| crystal | space group | case | method | remark | work function φ [eV] | lab value |
|---|---|---|---|---|---|---|
| CaCo2Si2 | - | (100)-oriented film, ~10 Å thick, outermost Co replaced by Zn | GGA-PBEsol | - | 4.19 | - |
| Cr | Pm-3n | (001) surface, 6.2 Å film | r²SCAN | - | 4.85 | Cr (Im-3m): work function 4.6 eV (clean surface) |
| Au4Pd2Ti (100) | C2/m | 4.5 Å thick film | BLYP | - | 4.63 | - |
| TiCoAl4 | Amm2 | (010) surface, 3.9 Å film | GGA-PBEsol | - | 4.34 | - |
| SnTi2Zn (100) | I4/mmm | 8.0 Å thick film | HSE | - | 4.09 | - |
| SeTe2Y3 (001) | I4/mmm | 9.1 Å thick film | HSE | doubtful | 2.96 | - |
| Nb2Sn3 (010) | Cmce | 10.1 Å thick film | WC | - | 4.60 | - |
| Mn2TiV6 (100) | C2/m | 13.2 Å thick film | GGA-PBEsol | - | 4.22 | - |
| In3Mg4 (0001) | P6_3/m | 10.6 Å thick film | r²SCAN | - | 3.76 | - |
| CaIn2Ni2 (010) | C2/m | 9.9 Å thick film | HSE | - | 3.75 | - |
| NiPt2Ru3 (010) | Cm | 5.4 Å thick film | r²SCAN | doubtful | 4.72 | - |
| Al5TaTi4 (110) | P4/mmm | 7.9 Å thick film | r²SCAN | - | 4.11 | - |